Simulation summary

HSE run on Ca5N2Se2 (No. 12) finished: calculated E_gap = 2.1 eV
r2SCAN+U run on CuNi2(PO4)2 (No. 2) finished: principal EFG component Vzz at the Cu site = -11.4 ×10²¹ V/m², η of the EFG at Cu = 0.06, abs(CQ) for Cu = 60.7 MHz, highest ν_NQR(Cu) = 30.4 MHz, principal EFG component Vzz at the Ni site = -3.83 ×10²¹ V/m², η of the EFG at Ni = 0.12
r2SCAN+U+rVV10 run on RbMoH2Cl8 (No. 2) finished: principal EFG component Vzz at the Rb site = 4.25 ×10²¹ V/m², η of the EFG at Rb = 0.76, abs(CQ) for Rb = 13.7 MHz, highest ν_NQR(Rb) = 7.50 MHz, principal EFG component Vzz at the Mo site = -13.0 ×10²¹ V/m², η of the EFG at Mo = 0.80
r²SCAN run on V3CrB4 (No. 25) finished: 3d-projected local density of states at the Fermi level per eV per vanadium atom = 0.63, 3d-projected local density of states at the Fermi level per eV per chromium atom = 0.84, 2p-projected local density of states at the Fermi level per eV per boron atom = 0.063